Calculated properties

| Compound | Case | Functional | Remark | Vacuum level at the polarization's positive face minus that at its negative face [eV] | Change in ionisation energy from the bare film (from the bulk band edge, mean of both faces) [eV] |
|---|---|---|---|---|---|
| free-standing (111) slab of polar orthorhombic (Pca21) ZrO$_2$ with 3 cation layers | polarization along c, 1 OH⁻ adsorbed on the positive surface and 1 H⁺ on the negative surface per 46 Å² cell | HSE06 on r²SCAN+rVV10 geometries | not checked against measurements; sensitive to the arrangement of H | 0.37 | -0.58 |